Computed values

Q: What does optB88-vdW give for a (010)-oriented surface of NbHf2VC4 (space group C2/m, no. 12) (7.9 Å film)?
A: The DOS near E_F (about ±0.2 eV) is 0.296 states/eV per atom.

Q: What does DFT-PBEsol give for a neutral nitrogen vacancy defect (Vac_{N}) (next to 4 Ga) in GaInN2 (space group P-4m2, no. 115) (32-atom cell) (remark: doubtful)?
A: The cell spin magnetic moment is 0.117 μ_B and the maximum site-projected spin moment is 0.004 μ_B.

Task: estimate the HSE12s result for V2Mg2O7 (space group C2/m, no. 12).
Answer: calculated largest E_g near the Fermi energy 4.384 eV and calculated ε(lowest unoccupied) − ε(highest occupied) 4.384 eV

Q: What does HSE12 give for silver substituting for nickel (Ag_{Ni}) in Ni4Pt4Co (space group I4/mmm, no. 139) (1 in 12)?
A: The maximum site-projected spin moment is 2.473 μ_B.

Q: What does DFT-PBEsol give for a (110)-oriented surface of NiTi2 (space group Cmcm, no. 63) (8.5 Å film)?
A: The DOS near E_F (about ±0.2 eV) is 1.389 states/eV per atom.

Task: estimate the DFT-HSE06 result for CdPbOCl2 (space group P2_1/c, no. 14).
Answer: smallest interatomic separation 2.220 Å

Q: What does DFT-r2SCAN give for a neutral La vacancy in La2Pt8P (space group Cm) (33-atom cell, from the pure elements)?
A: The E_f is 5.73 eV.

Q: What does HSEsol give for half-Heusler BiPdHo?
A: The DOS near E_F (about ±0.4 eV) is 1.433 states/eV per atom, the spin polarisation near the Fermi level is -73.05 % and the maximum site-projected spin moment is 3.462 μ_B.

Q: What does DFT (LDA) give for a (010)-oriented surface of AlIn4P4Sb (space group Imm2, no. 44) (8.4 Å film) (remark: doubtful: it includes the strain energy of another functional's geometry)?
A: The surface energy per unit area is 0.72 J/m2.

Task: estimate the DFT-HSE06 result for a (11-20)-oriented surface of RhLiRb2Br6 (space group P-3m1, no. 164) (10.9 Å film).
Answer: surface energy per unit area 0.14 J/m2

Q: What does DFT-PBEsol give for a neutral Y vacancy (next to 4 Se and 2 Te) in Y2TeSe (space group P4mm) (32-atom cell)?
A: The DOS near E_F (about ±0.4 eV) is 0.495 states/eV per atom.

Q: What does r2SCAN+rVV10 give for aluminum substituting for indium (Al_{In}) (site 3 of 4) in Ga3In4As7 (space group Cm, no. 8) (1 in 12) (remark: doubtful: it includes the strain energy of another functional's geometry)?
A: The substitutional energy is -0.53 eV.

Task: estimate the DFT-HSE06 result for Ti substituting for Al in MgAl2O4 spinel (space group Fd-3m) (1 in 16).
Answer: calculated largest E_g near the Fermi energy 3.908 eV, calculated ε(lowest unoccupied) − ε(highest occupied) 2.276 eV, cell spin magnetic moment 1 μ_B and maximum site-projected spin moment 0.887 μ_B

Task: estimate the HSE12s result for a (100)-oriented surface of Hg2Cd2MgTe5 (space group Imm2, no. 44) (9.2 Å film).
Answer: calculated direct band gap 1.867 eV

Q: What does DFT-PBEsol give for PtSnS (space group Pca21)?
A: The m_e* is 0.21 m_e.

Task: estimate the HSE03 result for a neutral N interstitial in Pt3Se4 (space group R-3m) (28-atom cell).
Answer: DOS near E_F (about ±0.4 eV) 0.320 states/eV per atom